{"formula": "amorphous oxide of In and Ga in the atomic ratio 1:1", "case": "O atom (bonded to 1 In and 2 Ga; 2.65 Å from the defect) at interstitial H (charge +1; as a hydroxyl; nearest metals In at 2.5 Å, Ga at 2.5 Å, Ga at 2.7 Å, Ga at 3.1 Å and Ga at 3.1 Å)", "xc": "HSE06 on r2SCAN geometries", "remark": "such values missed their lab check; a learned potential made the glass; includes a lasting rearrangement of the glass", "¹⁷O quadrupole coupling C_Q (eQV_zz/h) [MHz]": 5.02}
{"formula": "amorphous oxide of In and Zn in the atomic ratio 1:1", "case": "O atom (bonded to 4 In; 3.80 Å from the defect) at interstitial H (charge -1; as a hydroxyl; nearest metals In at 2.5 Å, In at 2.5 Å, In at 2.7 Å, Zn at 2.8 Å and In at 2.9 Å)", "xc": "LAK on r2SCAN geometries", "remark": "such values missed their lab check; a learned potential made the glass; it may ionize in a larger cell; metals trap two of the electrons, and in HSE06 such forms are almost never as stable as charge +1", "¹⁷O quadrupole coupling C_Q (eQV_zz/h) [MHz]": 2.26}
{"formula": "amorphous InGaZnO_x (In/Ga/Zn molar ratio 1/4/1)", "case": "O atom (bonded to 3 Ga and 1 Zn; 2.85 Å from the defect) at an O vacancy holding two H (charge +2; as one H on metal and a hydroxyl; the missing O was bonded to 1 In, 1 Ga and 1 Zn; nearest metals Ga at 2.1 Å, Zn at 2.2 Å, In at 2.7 Å, Ga at 2.8 Å and Zn at 3.1 Å)", "xc": "HSE06 on r2SCAN geometries", "remark": "such values missed their lab check; a learned potential made the glass", "¹⁷O quadrupole coupling C_Q (eQV_zz/h) [MHz]": 4.13}
{"formula": "amorphous In-Zn oxide (In:Zn = 5:1)", "case": "O atom (bonded to 1 In and 3 Zn; 2.89 Å from the defect) at an O vacancy holding two H (charge +2; as one H on metal and a hydroxyl; the missing O was bonded to 2 In and 1 Zn; nearest metals Zn at 1.8 Å, In at 2.2 Å, In at 2.5 Å, In at 3.4 Å and In at 3.4 Å)", "xc": "r²SCAN", "remark": "such values missed their lab check; a learned potential made the glass; the sign means little, as η is near 1", "¹⁷O quadrupole coupling C_Q (eQV_zz/h) [MHz]": -2.48, "electric-field-gradient (EFG) asymmetry η": 0.90}
{"formula": "amorphous In-Ga-Zn oxide (In:Ga:Zn = 4:1:1)", "case": "O atom (bonded to 4 In; 2.76 Å from the defect) at an O vacancy (charge 0; the missing O was bonded to 3 In; nearest metals In at 1.5 Å, In at 2.3 Å, In at 2.8 Å, In at 3.8 Å and In at 3.9 Å)", "xc": "LAK on r2SCAN geometries", "remark": "such values missed their lab check; a learned potential made the glass; includes a lasting rearrangement of the glass; the sign means little, as η is near 1", "¹⁷O quadrupole coupling C_Q (eQV_zz/h) [MHz]": -1.97}
{"formula": "amorphous Ga-Zn oxide (Ga:Zn = 1:1)", "case": "O atom (bonded to 2 Ga and 1 Zn; to 3 Ga without the defect; 3.35 Å from the defect) at an O vacancy holding one H (charge +1; as H on metal; the missing O was bonded to 1 Ga and 2 Zn; nearest metals Zn at 1.6 Å, Zn at 1.9 Å, Ga at 2.8 Å, Ga at 3.2 Å and Ga at 3.4 Å)", "xc": "r²SCAN", "remark": "such values missed their lab check; a learned potential made the glass; includes a lasting rearrangement of the glass", "¹⁷O quadrupole coupling C_Q (eQV_zz/h) [MHz]": 4.63, "electric-field-gradient (EFG) asymmetry η": 0.64}
{"formula": "amorphous oxide of Ga and Zn in the atomic ratio 1:5", "case": "O atom (neighbours Zn at 1.95 Å (which has 3 O), Zn at 1.97 Å (4 O), Zn at 2.02 Å (4 O), Zn at 2.02 Å (4 O); 2.99 Å from the defect) at an O vacancy (charge 0; the missing O was bonded to 2 Ga and 1 Zn; nearest metals Ga at 1.5 Å, Ga at 1.5 Å, Zn at 2.1 Å, Zn at 3.0 Å and Zn at 3.4 Å)", "xc": "HSE06 on r2SCAN geometries", "remark": "such values missed their lab check; a learned potential made the glass", "¹⁷O quadrupole coupling C_Q (eQV_zz/h) [MHz]": 2.69, "electric-field-gradient (EFG) asymmetry η": 0.54}
{"formula": "amorphous In-Zn oxide (In:Zn = 1:5)", "case": "O atom (bonded to 2 In and 2 Zn at 1.98 to 2.18 Å), defect-free, quenched sample 3", "xc": "r²SCAN", "remark": "such values missed their lab check; a learned potential made the glass", "¹⁷O quadrupole coupling C_Q (eQV_zz/h) [MHz]": -1.08, "electric-field-gradient (EFG) asymmetry η": 0.79}
{"formula": "low-density a-InGaZnO4 (ρ = 4.75 g/cm³)", "case": "O atom (bonded to 2 In and 2 Zn; 2.48 Å from the defect) at an O vacancy holding two H (charge 0; as two H on metals; the missing O was bonded to 1 In and 3 Zn; nearest metals Zn at 1.8 Å, In at 1.9 Å, Zn at 2.0 Å, Zn at 3.2 Å and Zn at 3.2 Å)", "xc": "HSE06 on r2SCAN geometries", "remark": "such values missed their lab check; a learned potential made the glass; includes a lasting rearrangement of the glass", "¹⁷O quadrupole coupling C_Q (eQV_zz/h) [MHz]": -2.20}
{"formula": "amorphous In-Ga oxide (In:Ga = 1:5)", "case": "O atom (bonded to 3 Ga; 2.37 Å from the defect) at interstitial H (charge -1; as H on metal; nearest metals Ga at 1.5 Å, Ga at 2.7 Å, Ga at 2.8 Å, Ga at 2.9 Å and Ga at 3.1 Å)", "xc": "HSE06 on r2SCAN geometries", "remark": "such values missed their lab check; a learned potential made the glass; usually not the lowest form at this charge", "¹⁷O quadrupole coupling C_Q (eQV_zz/h) [MHz]": 5.59}
{"formula": "amorphous InGaZnO_x (In/Ga/Zn molar ratio 10/1/1)", "case": "O atom (bonded to 2 In and 1 Ga at 1.84 to 2.14 Å), pristine, quenched model 5", "xc": "r²SCAN", "remark": "such values missed their lab check; a learned potential made the glass", "¹⁷O quadrupole coupling C_Q (eQV_zz/h) [MHz]": 4.68, "electric-field-gradient (EFG) asymmetry η": 0.23}
{"formula": "amorphous InGaZnO_x (In/Ga/Zn molar ratio 2/1/1)", "case": "O atom (bonded to 2 In and 1 Zn; 3.46 Å from the defect) at an O vacancy with one H 2.1 Å away (charge -1; as H on metal; the missing O was bonded to 2 In and 1 Ga; the metals nearest to the vacant site are Ga at 1.5 Å, In at 1.7 Å, In at 2.3 Å, Ga at 3.8 Å and In at 3.9 Å)", "xc": "LAK on r2SCAN geometries", "remark": "such values missed their lab check; a learned potential made the glass; metals trap two of the electrons, and in HSE06 such forms are almost never as stable as charge +1; the sign means little, as η is near 1", "¹⁷O quadrupole coupling C_Q (eQV_zz/h) [MHz]": -3.60}